Simulation summary

## Si(111), with one H on each top Si atom, etch step (*Si)Si(OH)3 + H2O(g) → *SiH + Si(OH)4(g) (H2O breaking the last Si-Si back bond; once the site has reacted with 2 H2O), 1.15 nm² cell
rev-vdW-DF2//r2SCAN+rVV10 results
remark: not checked against measurements
adsorption energy ΔE_ads of the unreacted species (more negative = more strongly bound): -0.48 eV

## amorphous SiO2 with an OH coverage of 4.1 nm⁻², etch step (*O)2SiF2 + HF(g) → (*O)SiF3 + *OH (HF breaking the Si-O back bond, with a neighbouring group of the surface as the proton's relay; once the site has reacted with 1 HF), Si site with initial d(Si–F) = 1.57, 1.57 Å and d(Si–O) = 1.61, 1.61 Å, 1.45 nm² supercell
r2SCAN+rVV10 results
remark: not checked against measurements; one patch of a glass that a learned potential made; one site of one small amorphous model; the surface is metastable, as it has a lower form
adsorption energy E_ads prior to reaction, with negative values for exothermic adsorption: -0.80 eV
ΔE_rxn (separated reactants → product): -0.63 eV